{"formula": "HRhS2", "sg": "Pmn21", "case": "+2% biaxial strain in the (010) plane, other dimensions held", "xc": "DD-RSH-CAM", "remark": "doubtful: the k-points may have missed a band edge, or a crossing of bands", "calculated VBM–CBM gap [eV]": 1.54}
{"formula": "BaSb2O4", "sg": "No. 166", "xc": "r²SCAN+D3(BJ)", "lowest ω_opt(Γ) (< 0 if imaginary) [1/cm]": 54.54}
{"formula": "CoAlSi", "sg": "No. 11", "case": "under 9 GPa", "xc": "HSE03", "V/N [Å³ per atom]": 12.6}
{"formula": "FeInF6", "sg": "No. 148", "xc": "PBEsol", "remark": "not the ground state", "net magnetic moment μ [μB per atom]": 0.62}
{"formula": "Nb4WMo", "sg": "No. 164", "xc": "HSE06", "bulk modulus B0 [GPa]": 215}
{"formula": "V3N", "sg": "No. 182", "case": "lattice fixed to that of Fe3N", "xc": "PBEsol+DMFT", "highest long-lived on-site d-electron moment in the paramagnetic (PM) phase [μB]": 0.213, "largest instantaneous d-electron local moment [μB]": 1.821, "quasiparticle mass enhancement 1/Z": 1.287}
{"formula": "Hf3Mn2Pd", "sg": "No. 123", "xc": "SevenNet-0 (machine-learned potential)", "lowest ω_opt(Γ) (< 0 if imaginary) [1/cm]": 46.62}
{"formula": "Pb2Sn2SSe3", "sg": "No. 25", "xc": "PBEsol", "V/N [Å³ per atom]": 26.6}
{"formula": "BaCu2SiS3Se", "sg": "No. 1", "xc": "PBEsol", "remark": "without LO-TO splitting", "highest-frequency Γ mode without LO–TO splitting [1/cm]": 506}
{"formula": "InSbNAs", "sg": "No. 160", "xc": "r2SCAN", "density of states N(E) averaged over approximately EF ± 0.2 eV [states/eV per atom]": 0.360}
{"formula": "MnP-type nickel monosilicide", "case": "+2% strain applied along the [100] axis", "xc": "r²SCAN+rVV10", "density of states N(E) averaged over approximately EF ± 0.2 eV [states/eV per atom]": 0.242, "strain energy Es [meV per atom]": 2.962, "σ_uniaxial (tensile > 0) [GPa]": 3.903}
{"formula": "YSc3InN5", "sg": "No. 44", "xc": "r2SCAN", "calculated lowest direct band-gap energy E_dir [eV]": 1.112}